Simulation summary

Task: estimate the r²SCAN+rVV10 result for the reaction HfCl4 → HfCl3* + Cl* at a full inhibitor layer of ethanol (bound by EtOH → C2H5O* + ½ H2; 5.7 per nm²), less one molecule per cell, on bare Ru(0001) slab (1.57 nm² surface unit cell) (remark: not checked against measurements; the inhibitors move aside, over an unknown barrier).
Answer: reaction energy from the separated reactants to the adsorbed products -3.28 eV

Q: What does optB88-vdW//r²SCAN+rVV10 give for the reaction Ru(EtCp)(NC4H4) → C11H12NRu* + H* (by C-H scission; Ru(EtCp)(NC4H4) = (ethylcyclopentadienyl)(pyrrolyl)ruthenium) on OH-terminated a-MoO3 (4.1 OH/nm²) as a model for molybdenum native oxide (1.46 nm² surface unit cell) (remark: not checked against measurements; one patch of a glass that a learned potential made)?
A: The reaction energy from the separated reactants to the adsorbed products is -0.90 eV.

Task: estimate the r²SCAN+rVV10 result for the etch step (*N)2(*NH)GeF + HCl(g) → (*N)2GeClF···*NH2 (HCl adding across the Ge-N back bond (to *NH); Ge in place of the reacting Si atom) on NH2/NH-terminated β-Si3N4(0001) (6.0 NH2/nm², 6.0 NH/nm²) (1.50 nm² supercell) (remark: not checked against measurements).
Answer: product energy minus the sum of the isolated reactant energies -0.18 eV

Q: What does HSE06-D3(BJ)//r²SCAN+rVV10 give for the reaction O-H* + Ru(EtCp)(dmpd) → O-Ru(dmpd)* + EtCpH (Ru(EtCp)(dmpd) = (2,4-dimethylpentadienyl)(ethylcyclopentadienyl)ruthenium) on amorphous HfO2 film surface with an areal OH density of 6.7/nm² (1.19 nm² surface unit cell) (remark: not checked against measurements; one patch of a glass that a learned potential made)?
A: The reaction energy from the separated reactants to the adsorbed products is 0.06 eV, the reaction energy including product desorption, relative to the separated reactants is 0.65 eV and the reaction energy for desorption of the gaseous product is 0.60 eV.

Q: What does optB88-vdW//rev-vdW-DF2 give for the reaction Al(CH3CH(CH2)CH3)* → Al* + CH3CH(CH2)CH3* on Al-terminated RuAl(100) (remark: this method puts whole depositions too far uphill)?
A: The ΔrE for separately adsorbed species is -0.33 eV.

Task: estimate the r²SCAN+rVV10//rev-vdW-DF2 result for the Mo(110) surface reaction step MoO2F2(s) + Si(CH3)3(s) → MoO2F(s) + SiF(CH3)3(s), with (s) denoting an adsorbed surface species (remark: this method puts whole depositions too far uphill).
Answer: ΔrE for separately adsorbed species 0.33 eV

Q: What does RPBE//rev-vdW-DF2 give for the reaction Al(CH3)(Cp)* → Al(CH3)* + (Cp)* on Al/Ir-terminated IrAl(110) (remark: this method puts whole depositions too far uphill)?
A: The ΔrE for separately adsorbed species is -0.05 eV.

Task: estimate the RPBE//rev-vdW-DF2 result for the reaction Ni(CH3NC(CH3)NCH2)* → Ni* + CH3NC(CH3)NCH2* on Ni-terminated δ-Ni2Si(100) (axes b < a < c) (remark: this method puts whole depositions too far uphill).
Answer: ΔrE for separately adsorbed species -0.07 eV